crystal, symmetry, case, functional, remark, base-10 logarithm of the solid solubility of phosphorus at 100 °C in atoms per matrix atom, base-10 logarithm of the solid solubility of phosphorus at 400 °C in atoms per matrix atom, base-10 logarithm of the solid solubility of phosphorus at 800 °C in atoms per matrix atom
NbAl3, "I4/mmm, #139", "P in an interstitial position (P_i), 1 bar P2 atmosphere, in the absence of compound formation", r2SCAN, not checked against measurements, -48.1, -28.7, -19.6
Ni3Si, Pm-3m, "interstitial P, under 1 bar of P2, if no compound forms", r2SCAN, "not checked against measurements; the small cell strains the interstitial, raising its energy", -31.8, -19.5, -13.7